Computed values

We ran r²SCAN on IrRhCoNb (Pmmm) and found that its electronic density of states N(E_F) with SO coupling is 0.52 per eV per atom and its E_coh with spin-orbit coupling is 6.09 eV/atom. When Tl3Sr2UTe6 (C2/m) is calculated with r²SCAN+rVV10, the m*_DOS (electrons) is 6.7 m_0, the effective density of states in the conduction band at 300 K is 4.3e+20 per cm³, the energy separation to the next conduction band of the same spin is 0.03 eV, the effective hole mass is 1.8 m_0, the valence-band density-of-states effective mass is 1.8 m_0 and the effective valence band density of states (300 K) is 5.9e+19 per cm³.